a-SiO<sub>2</sub> with an OH site density of 4.1 sites/nm², reaction O-H* + MoCp2H2 → O-MoH(C5H5)2* + H2 (MoCp2H2 = bis(cyclopentadienyl)dihydridomolybdenum) at a full inhibitor layer of bis(dimethylamino)dimethylsilane (bound by SiMe2(NMe2)2 + H* → SiC4H12N* + C2H7N; 2.1 per nm²), less one molecule per cell,, 1.45 nm² cell, gas at 10 Pa; transition-state theory on r2SCAN+rVV10 (remark: not checked against measurements; a spectator ligand has slipped on or left its metal; includes a rearrangement of the surface; one patch of a glass that a learned potential made; the reference layer relaxed to a lower form; the slab has a lower form; with estimated vibrations); Arrhenius activation energy of the reaction from the adsorbed state (250 °C) 2.60 eV; log10 of the prefactor of the reaction from the adsorbed state in s⁻¹ (250 °C) 12.7; log10 of the rate constant of the reaction from the adsorbed state in s⁻¹ (250 °C) -12.4; log10 of the reverse rate constant in s⁻¹ (250 °C) -9.6; log10 of the reaction probability per collision (250 °C) -23.3